First-principles data

Within HSE06 at r2SCAN's lattice, the point defect Oᵢ in diamond cubic Si [#227] (charge 0, C2 symmetry, local vibrational mode: the 2nd highest of 2, mostly of atoms other than the defect's O) is found to have a harmonic vibrational frequency (64-site supercell, single k-point) of 634 1/cm.

Within rev-vdW-DF2, the band of the bend of OH bonded to Si (the lower in wavenumber of 2 such; one mode per cell) at the reacting site before the step O-H* + Hf(OMe)4 → O-Hf(OMe)3* + MeOH on Q³ α-cristobalite SiO₂(101) surface (4.9 SiOH nm⁻²) (1.6 nm² supercell) (remark: such values missed their lab check in r2SCAN+rVV10) is found to have a harmonic frequency of 911 1/cm.